Computed values

formula	symmetry	system	method	remark	result
CuGaO₈S₂	C2/m	p-type transport	r2SCAN with spin–orbit coupling	The holes are so heavy that they may hop rather than move in bands, which the calculation assumes	Seebeck coefficient at 300 K (doping 1e+18 per cm³) 805 μV/K; Seebeck coefficient at 300 K (doping 1e+19 per cm³) 607 μV/K; Seebeck coefficient at 300 K (doping 1e+20 per cm³) 408 μV/K; Seebeck coefficient at 300 K (doping 1e+21 per cm³) 207 μV/K
Br₆TeTl₂	P4/mnc	negative charge carriers (e⁻)	HSE06 with spin–orbit coupling	-	Seebeck coefficient at 300 K (doping 1e+18 per cm³) -486 μV/K; Seebeck coefficient at 300 K (doping 1e+19 per cm³) -292 μV/K; Seebeck coefficient at 300 K (doping 1e+20 per cm³) -126 μV/K; Seebeck coefficient at 300 K (doping 1e+21 per cm³) -47 μV/K
KSn2(PO4)3	R-3	holes	r2SCAN with spin–orbit coupling	The holes are so heavy that they may hop rather than move in bands, which the calculation assumes	Seebeck coefficient at 300 K (doping 1e+18 per cm³) 780 μV/K; Seebeck coefficient at 300 K (doping 1e+19 per cm³) 581 μV/K; Seebeck coefficient at 300 K (doping 1e+20 per cm³) 383 μV/K; Seebeck coefficient at 300 K (doping 1e+21 per cm³) 182 μV/K
montroydite (HgO)	Pnma	p-type transport	HSE06 with spin–orbit coupling	-	Seebeck coefficient at 300 K (doping 1e+18 per cm³) 653 μV/K; Seebeck coefficient at 300 K (doping 1e+19 per cm³) 455 μV/K; Seebeck coefficient at 300 K (doping 1e+20 per cm³) 263 μV/K; Seebeck coefficient at 300 K (doping 1e+21 per cm³) 109 μV/K
BCa₂FN₂	Pnma	p-type transport	HSE06 with spin–orbit coupling	-	Seebeck coefficient at 300 K (doping 1e+18 per cm³) 522 μV/K; Seebeck coefficient at 300 K (doping 1e+19 per cm³) 325 μV/K; Seebeck coefficient at 300 K (doping 1e+20 per cm³) 145 μV/K; Seebeck coefficient at 300 K (doping 1e+21 per cm³) 32 μV/K
Ca2MgBiSb	Cmc21	electrons	HSE06 with spin–orbit coupling	-	Seebeck coefficient at 300 K (doping 1e+18 per cm³) -382 μV/K; Seebeck coefficient at 300 K (doping 1e+19 per cm³) -193 μV/K; Seebeck coefficient at 300 K (doping 1e+20 per cm³) -57 μV/K
tetragonal BiIO	P4/nmm	p-type transport	HSE06 with spin–orbit coupling	-	Seebeck coefficient at 300 K (doping 1e+18 per cm³) 675 μV/K; Seebeck coefficient at 300 K (doping 1e+19 per cm³) 477 μV/K; Seebeck coefficient at 300 K (doping 1e+20 per cm³) 284 μV/K; Seebeck coefficient at 300 K (doping 1e+21 per cm³) 119 μV/K
β-AlCaF₅	-	p-type transport	r2SCAN with spin–orbit coupling	The holes are so heavy that they may hop rather than move in bands, which the calculation assumes	Seebeck coefficient at 300 K (doping 1e+18 per cm³) 804 μV/K; Seebeck coefficient at 300 K (doping 1e+19 per cm³) 606 μV/K; Seebeck coefficient at 300 K (doping 1e+20 per cm³) 408 μV/K; Seebeck coefficient at 300 K (doping 1e+21 per cm³) 214 μV/K